First-principles data

A (10-10) slab of rhombohedral SrNiCu2Ga4 (R-3m) (d_slab = 4.7 Å) was studied in AM05 (remark: doubtful), where its density of states within about 0.2 eV of the Fermi level equals 0.397 states/eV per atom. Within DFT (LDA), the (110) surface of MgVO3 (Cmcm) (14.0 Å film) (remark: doubtful: it includes the strain energy of another functional's geometry) is found to have a surface energy of 1.47 J/m². B4As3P (P63mc) was studied in DFT (PBEsol), where its volume equals 13.1 Å³ per atom. Within DFT (LDA), the (11-20) surface of NiPt (P3m1) (5.3 Å film) is found to have a density of states within about 0.2 eV of the Fermi level of 2.017 states/eV per atom, a spin polarisation near the Fermi level of -57.92 % and a largest spin moment on one atom of 0.902 μB. Within PET-OMat-S (machine-learned potential), a neutral aluminum antisite on the arsenic site (Al_As) in orthorhombic In4AlP3As2 (Imm2) (30-atom supercell, referenced to the pure elements) is found to have a formation energy of 2.52 eV. orthorhombic FePtMn2Ni4 (Amm2) was studied in DFT (r2SCAN) (remark: doubtful: it includes the strain energy of another functional's geometry), where its formation energy equals -0.20 eV per atom. Within DFT (PBEsol), substitutional zirconium on the hafnium site (Zr_Hf) in rhombohedral HfTi3C3N (R3m) (site fraction 1/4) is found to have a substitution energy of 0.29 eV. rhombohedral Ru5Rh (R32) was studied in PET-OMat-S (machine-learned potential), where its volume equals 13.8 Å³ per atom. Substitutional phosphorus on the arsenic site (P_As) (site 2 of 2) in hexagonal Cs2Mo3As3 (P-6m2) (site fraction 1/12) was studied in DFT (r2SCAN), where its substitution energy equals -0.16 eV. Within hybrid DFT (HSE06), a (100) slab of tetragonal SrLa2Sn2 (P4/mbm) (d_slab = 9.0 Å) (remark: doubtful: it includes the strain energy of another functional's geometry) is found to have a surface energy of 0.85 J/m². Within PET-OMat-S (machine-learned potential), Ge substituting for Al (4-fold site) in theta-Al2O3 (C2/m) (1 in 24) is found to have a substitution energy of 3.91 eV. Within hybrid DFT (HSE06), a neutral boron vacancy defect (Va_B) (site 2 of 2) in orthorhombic VCrB2 (Amm2) (28-atom supercell) is found to have a density of states within about 0.4 eV of the Fermi level of 0.321 states/eV per atom. A (10-10) slab of trigonal In3PAs2 (P-3m1) (d_slab = 3.4 Å) was studied in HISS, where its work function equals 4.46 eV. Within HSE06+D3(BJ), orthorhombic Hf3TiBi4 (Pmmn) is found to have a density of states within about 0.4 eV of the Fermi level of 0.563 states/eV per atom. tetragonal CaPd6Bi (P4/mmm) was studied in DFT (r2SCAN), where its lattice constant a equals 4.102 Å and its lattice constant c equals 8.146 Å. Substitutional oxygen on the sulfur site (O_S) in stannite CZGeS (site fraction 1/16) was studied in DFT (PBEsol), where its substitution energy equals -0.59 eV.